| formula | symmetry | system | theory | remark | result |
|---|---|---|---|---|---|
| breaking of the germanium–germanium bond in Ge(GeH<sub>3</sub>)(OH)<sub>2</sub>-GeH<sub>3</sub> (a molecular model of germanium) by H<sub>3</sub>PO<sub>4</sub>-assisted reaction with liquid water | - | 3 further explicit waters, etchant at 1 mol/L, direct path with no adduct | PBE0-D3(BJ)/SMD//B3LYP-D4 | this method missed its lab check; the change with temperature is unreliable; ωB97M-V's barriers for Ge and SiGe are far above those from measured etch rates | log10 of the per-bond transition state theory rate in s⁻¹ at 80 °C in 1 M etchant -8.4; log10 of the per-bond transition state theory rate in s⁻¹ at 160 °C in 1 M etchant -6.4 |
| amorphous Ga-Zn oxide (Ga:Zn = 2:1) | - | Ga atom (bonded to 4 O; 3.53 Å from the defect) at an O vacancy (charge +2; the missing O was bonded to 2 Ga and 2 Zn; nearest metals Ga at 1.8 Å, Zn at 2.3 Å, Zn at 2.6 Å, Ga at 2.6 Å and Zn at 3.0 Å) | r2SCAN | not checked against measurements; a learned potential made the glass; includes a lasting rearrangement of the glass; without the cell's charged background, about 0.2 eV higher per unit of positive charge; with the core hole its sign may differ | initial-state Ga 1s core-level shift (CLS) from the mean Ga binding energy in the defect-free film 0.08 eV; initial-state contribution to the Ga 1s binding energy shift, referenced to the same atom with no defect present -0.05 eV |
| an isolated pair of neutral B and Se atoms | - | lowest electronic state found, spin-unrestricted | scalar-relativistic r2SCAN | - | number of unpaired electrons (n<sub>α</sub> − n<sub>β</sub>) at r = 1.4 Å 1; number of unpaired electrons (n<sub>α</sub> − n<sub>β</sub>) at r = 1.5 Å 1 |
| orthorhombic TiSi(010) surface | Pnma | axes: 6.5 × 3.6 × 5.0 Å | r2SCAN+rVV10//rev-vdW-DF2 | not checked against measurements | electron work function 4.0 eV |
| pristine W(110) | - | C atom (bonded to 3 H and Si; one of 5 alike) of intact adsorbed SiMe3(NHSiMe3), coverage 0.88 per nm² | r2SCAN on r2SCAN+rVV10 geometries | at best metastable, as a reacted form is lower; the hole is probably overscreened in this small cell; a charge-transfer final state, so the main line may lie higher | final-state Bader charge of C, including the core-hole charge -1.39 e; increase in the adsorbate's Bader electron population with the core hole (an overestimate of the charge transfer) 0.51 |
| amorphous phase of InGaZnO<sub>4</sub> (270 K/ps quench) | - | In atom (bonded to 6 O; 3.88 Å from the defect) at an O vacancy holding one H (charge +1; as H on metal; the missing O was bonded to 2 In and 2 Ga; nearest metals Ga at 1.8 Å, In at 2.1 Å, Ga at 2.3 Å, In at 2.5 Å and In at 3.6 Å) | HSE06 on r2SCAN geometries | such values missed their lab check, which had only other elements; a learned potential made the glass | nuclear quadrupole interaction constant C_Q(¹¹⁵In) 238 MHz |
| gaseous AlMe3(NH3) | - | name: amminetrimethylaluminium | PBE0-D3(BJ)//ωB97X-D3(BJ) | not checked against measurements | vertical IE 8.67 eV; adiabatic ionization energy (AIE) 7.85 eV |
| dimerized Si(100) (2×1) carrying 5.1 F atoms/nm² on former Cl sites of an adlayer of one Cl per dimer atom | - | recoil ejection of SiF from the surface, kick along the outward normal to the group SiF as a whole, which has 3 Si-Si bonds to the surface and whose Si lies 1.93 Å below the highest atom, 1.18 nm² cell at 0 K | r2SCAN molecular dynamics | not checked against measurements | estimated residual outward kinetic energy of SiF after escape, for a recoil energy of 8.482 eV 0.42 eV; estimated residual outward kinetic energy of SiF after escape, for a recoil energy of 9.13 eV 1.15 eV |
| Hf(NH<sub>2</sub>)(HF)F adsorbed on the Hf/N termination of HfN(100) | - | - | rev-vdW-DF2 | the program warned about an electronic state; some starts fell apart, so it may be short-lived | intra-adsorbate Hf–N bond length 2.15 Å; intra-adsorbate N–H bond length 1.03 Å |
| process LaF(g) + e⁻ → La⁺(g) + F(g) + 2e⁻ | - | - | r2SCAN-D4//ωB97X-D3(BJ) | not checked against measurements; an atom's spin-orbit lowering may be too small | thermochemical threshold E<sub>th</sub>(0 K) 12.15 eV |
| the gas-phase reaction SiCl3OH → SiCl3O + H | - | - | a collision-limit estimate on PBE0-D3(BJ) with Lindemann falloff | not checked against measurements | log k upper limit (base 10, k in s⁻¹) at 300 °C and 100 Pa N<sub>2</sub> -28.6 |
| free pair of neutral rubidium and thallium atoms | - | lowest electronic state found, relative to the separate atoms | scalar-relativistic MP2 | not checked against measurements; lacks spin-orbit coupling, which matters here | energy relative to the separated atoms at R = 3 Å -0.095 eV |
| gaseous Mo(iPr-amd)(C5Me5)(CO)2 | - | from the crystal with space group Pnma, 4 formula units per primitive cell | r2SCAN on an unrelaxed geometry taken from a crystal | - | energy of the S = 1 state relative to the S = 0 state 183 kJ/mol |
| amorphous ternary oxide containing indium and zinc in a mole ratio of 1 to 3 | - | O atom (bonded to 1 In and 3 Zn at 1.94 to 2.13 Å), defect-free, quenched sample 1 | LAK on r2SCAN geometries | such values missed their lab check; a learned potential made the glass | ¹⁷O quadrupole coupling constant (C_Q) -1.29 MHz |
| production of NCO⁻ plus SbH<sub>2</sub> by dissociative attachment of a free electron to vapor-phase SbH<sub>2</sub>(NCO) | - | - | B2GP-PLYP-D3(BJ)//ωB97X-D3(BJ) | not checked against measurements | thermochemical threshold E<sub>th</sub>(0 K) -0.31 eV |
| gas-phase dissociative electron attachment e⁻ + SiMe3I → SiMe3⁻ + I | - | - | PBE0-D3(BJ)//ωB97X-D3(BJ) | not checked against measurements | thermochemical threshold E<sub>th</sub>(0 K) 2.77 eV |
| the reaction MoOCl4* → MoOCl3* + Cl* on Mo(111) | - | - | rev-vdW-DF2 | this method missed its lab check; it probably has a faster way to split; no saddle, as the path falls straight to the products; a reactant or product has no intact minimum; further bonds break past the saddle | peak energy of the proposed reaction pathway with respect to the gaseous reactant -6.67 eV |
| gaseous IrF3Cl⁻ | - | triplet, anion of: chlorotrifluoroiridium | ωB97X-D3(BJ) | - | zero-point energy E<sub>ZP</sub> 0.193 eV; lowest normal-mode frequency (harmonic) 145 cm-1; highest harmonic frequency ω<sub>max</sub> 642 cm-1 |
| gas-phase dissociative electron attachment e⁻ + AlMe2(OMe) → AlMe(OMe) + CH3⁻ | - | - | ωB97M-V//ωB97X-D3(BJ) | not checked against measurements | thermochemical threshold E<sub>th</sub>(0 K) 3.57 eV |
| amorphous ternary oxide containing gallium and zinc in a mole ratio of 1 to 2 | - | O atom (bonded to 1 Ga and 2 Zn; to 2 Ga and 2 Zn without the defect; 2.70 Å from the defect) at an O vacancy holding two H (charge 0; as two H on metals; the missing O was bonded to 2 Ga and 1 Zn; nearest metals Ga at 1.8 Å, Zn at 2.0 Å, Zn at 2.5 Å, Zn at 2.6 Å and Zn at 3.5 Å) | LAK on r2SCAN geometries | such values missed their lab check; a learned potential made the glass; includes a lasting rearrangement of the glass; the sign means little, as η is near 1 | ¹⁷O quadrupole coupling constant (C_Q) 4.04 MHz |
| aqueous-phase attack of the OH⁻ ion that cleaves the Si–N bond of SiH(OH)<sub>2</sub>-NHSiH<sub>3</sub> (a cluster representing silicon nitride) | - | 3 further explicit waters, etchant at 1 mol/L, associative path | PBE0-D3(BJ)/SMD//B3LYP-D4 | this method missed its lab check; in ωB97M-V/SMD it lies below a neighboring minimum, so is no barrier from that side | free energy of the third transition state (Si-N bond breaking) with respect to the isolated reactants at 25 °C 35.2 kJ mol⁻¹ |
| reaction 2 NH2* → NH3* + NH* on N/Ti-terminated TiN(100) | - | - | optB88-vdW//rev-vdW-DF2 | not checked against measurements | ΔE<sub>rxn</sub> (species adsorbed separately) 0.43 eV |
| Cl⁻ + PH<sub>2</sub>⁺ ion-pair channel of gas-phase PH<sub>2</sub>Cl under electron impact | - | - | B2GP-PLYP-D3(BJ)//ωB97X-D3(BJ) | not checked against measurements | thermochemical threshold E<sub>th</sub>(0 K) 9.50 eV |
| Zn-O bond cleavage in Zn(OH)(H<sub>2</sub>O)<sub>2</sub>-OIn(OH)<sub>2</sub>(H<sub>2</sub>O) (a cluster model for In, Ga, Zn or Sn oxides such as IGZO or ITO) by OH⁻ in aqueous solution | - | 3 further explicit waters, etchant at 1 mol/L, hydrolysis | PBE0-D3(BJ)/SMD//B3LYP-D4 | this method missed its lab check; includes the metal's uptake of water; the metal may hold too few waters; forms with a further bridge, which can be much lower, were left out | ΔG of the reactant complex vs. separated reactants (25 °C) -34.2 kJ mol⁻¹; relative Gibbs free energy of the Zn–O cleavage TS at 25 °C (separated reactants = 0) 11.1 kJ mol⁻¹; ΔG of the product complex vs. separated reactants (25 °C) -20.1 kJ mol⁻¹ |